## OH/H-terminated Ge(100)-(2×1) (one of each per dimer, all OH on the same side of the dimer row), band of the Hf-N stretch of N bonded to two C and Hf (mixed with the N-C stretch of CH2 bonded to C and N; the 2nd highest in wavenumber of 3 such; one mode per cell) at the reacting site after the step O-H* + Hf(NEtMe)4 → O-Hf(NEtMe)3* + HNEtMe, 1.3 nm² cell
rev-vdW-DF2 results
remark: the product may have lower forms
vibrational frequency in the harmonic approximation: 503 cm-1

## hydroxylated monoclinic ZrO2(-111), with 4.5 bridging OH per nm², band of the bend of OH bonded to two Zr (the higher in wavenumber of 2 such; one mode per cell) at the reacting site before the step O-HfCl3* + H2O → O-HfCl2(OH)* + HCl (earlier: HfCl4 binds at O-H and loses Cl as HCl), 1.3 nm² cell
rev-vdW-DF2 results
remark: such values missed their lab check in r2SCAN+rVV10
vibrational frequency in the harmonic approximation: 792 cm-1

## adsorbate-free Ru(0001), band of the symmetric Ru-C stretch of CH3 bonded to three Ru (one mode per cell) at the reacting site after the step GaMe3 → GaMe2* + Me*, 1.0 nm² cell
rev-vdW-DF2 results
remark: such values missed their lab check in r2SCAN+rVV10; the product may have lower forms
vibrational frequency in the harmonic approximation: 381 cm-1

## amorphous InGaZnO$_{4}$ slab bearing 6.9 OH per square nanometer of surface, band of the bend of OH bonded to two Zn (the lower in wavenumber of 2 such; one mode per cell) at the reacting site after the step O-AlCl2* + H2O → O-AlCl(OH)* + HCl (earlier: AlCl3 monomer binds at O-H and loses Cl as HCl), 1.2 nm² cell
r2SCAN+rVV10 results
remark: such values missed their lab check in r2SCAN+rVV10; one small patch, and a learned potential made the glass; noisy force constants; the product may have lower forms
vibrational frequency in the harmonic approximation: 631 cm-1

## cubic BAs [F-43m], $\mathrm{Si_{B}}$-$\mathrm{H_{i}}$ complex, charge 0, C3v symmetry, local vibrational mode: the highest of 4, mainly a stretch of Si-H
DFT-r2SCAN results
vibrational frequency in the harmonic approximation: 1911 cm-1
harmonic wavenumber for a supercell of 64 lattice sites with single-k-point sampling: 1911 cm-1
harmonic vibrational frequency of the deuterated defect (H → D): 1367 cm-1
harmonic vibrational frequency with silicon-30 substituted for silicon-28 at a site 1.53 Å from the defect's hydrogen atom: 1910 cm-1

## adsorbate-free Au(111), band of the rock of CH3 bonded to N (the highest in wavenumber of 4 such; one mode per cell) at the reacting site after the step SiMe3(NMe2) → SiMe3* + NMe2*, 1.2 nm² cell
DFT-PBEsol results
remark: such values missed their lab check in r2SCAN+rVV10; the real surface's full reconstruction is left out; the product may have lower forms
vibrational frequency in the harmonic approximation: 1150 cm-1

## α-cristobalite SiO2(101) with 4.9 single silanols per nm², band of the Si-O stretch of O bonded to Hf and Si (mixed with the Hf-O stretch of O bonded to Hf and Si; one mode per cell) at the reacting site before the step O-Hf(NEtMe)(OH)2* + H2O → O-Hf(OH)3* + HNEtMe (earlier: Hf(NEtMe)4 binds at O-H and loses NEtMe as HNEtMe, then H2O replaces the grafted group's NEtMe with OH, releasing HNEtMe (twice)), 1.6 nm² cell
DFT-PBEsol results
remark: such values missed their lab check in r2SCAN+rVV10
vibrational frequency in the harmonic approximation: 1027 cm-1

## zinc-blende GaP, $\mathrm{N_{P}}$-$\mathrm{V_{P}}$ complex, charge +1, C1 symmetry, local vibrational mode: the highest of 3, mainly a stretch of Ga-N
PBEsol at r2SCAN's lattice results
harmonic wavenumber for a supercell of 64 lattice sites with single-k-point sampling: 543 cm-1

## adsorbate-free Mo(110), band of the antisymmetric deformation of CH3 bonded to Al and Mo (mixed with the antisymmetric deformation of CH3 bonded to Al; the higher in wavenumber of 2 such; one mode per cell) at the reacting site after the step AlMe3 → AlMe2* + Me*, 1.1 nm² cell
DFT-PBEsol results
remark: such values missed their lab check in r2SCAN+rVV10; the product may have lower forms
vibrational frequency in the harmonic approximation: 1357 cm-1

## α-Al$_{2}$O$_{3}$(0001) (hydroxylated, bridging OH: 15.3 nm⁻²), band of the C-H stretch of CH bonded to two C and Ru (the higher in wavenumber of 2 such; one mode per cell) at the reacting site after the step Ru(chd)(CO)3 → Ru(chd)(CO)2* + CO (chd = 1,3-cyclohexadiene), 1.4 nm² cell
DFT-PBEsol results
remark: such values missed their lab check in r2SCAN+rVV10; the product may have lower forms
vibrational frequency in the harmonic approximation: 3093 cm-1

## NH$_{2}$/NH-terminated β-Si$_{3}$N$_{4}$(0001) (6.0 NH$_{2}$ nm⁻², 6.0 NH nm⁻²), band of the Si-N stretch of NH2 bonded to Hf and Si (mixed with the Si-N stretch of NH bonded to Hf and Si; symmetric Si-N stretch of N bonded to Hf and two Si; the higher in wavenumber of 2 such; 2 modes per cell) at the reacting site after the step N-H* + N-HfCl3* → (N)2HfCl2* + HCl (earlier: HfCl4 binds at N-H and loses Cl as HCl), 1.5 nm² cell
rev-vdW-DF2 results
remark: such values missed their lab check in r2SCAN+rVV10; the product may have lower forms
mean harmonic wavenumber weighted by IR intensity: 793 cm-1

## diamond cubic Si, $\mathrm{B_{Si}}$-$\mathrm{Cr_{i}}$ complex, charge +1, Cs but nearly C3v symmetry, local vibrational mode: the 2nd highest of 2
HSE06 at r2SCAN's lattice results
harmonic wavenumber for a supercell of 64 lattice sites with single-k-point sampling: 555 cm-1

## wurtzite GaN, $\mathrm{Al_{Ga}}$-$\mathrm{V_{Ga}}$ complex, charge -3, C1 symmetry, further mode above the host's phonon bands: the 3rd highest of 3, largest on an N with 3 Ga as neighbours
DFT-r2SCAN results
vibrational frequency in the harmonic approximation: 788 cm-1

## adsorbate-free Ir(111), band of the C-H stretch of CH3 bonded to N (the 3rd highest in wavenumber of 3 such; one mode per cell) at the reacting site before the step NMe2* + H* → HNMe2 (earlier: HNMe2 dissociates at a bond to H), 1.0 nm² cell
rev-vdW-DF2 results
remark: such values missed their lab check in r2SCAN+rVV10
vibrational frequency in the harmonic approximation: 2763 cm-1

## (-111)-oriented monoclinic HfO$_{2}$ with a bare surface, band of the rock of CH3 bonded to Si (the highest in wavenumber of 3 such; 2 modes per cell) at the reacting site after the step SiMe2(NMe2)2 → SiMe2(NMe2)* + NMe2*, 1.3 nm² cell
DFT-PBEsol results
remark: such values missed their lab check in r2SCAN+rVV10; the product may have lower forms
mean harmonic wavenumber weighted by IR intensity: 807 cm-1

## Si2N2O [Cmc21], P on Si's site next to P on Si's site, charge -2, C1 symmetry, local vibrational mode: the highest of 2, mainly a stretch of N-P
PBEsol at r2SCAN's lattice results
remark: its lab check passed, but had no case like this
vibrational frequency in the harmonic approximation: 1291 cm-1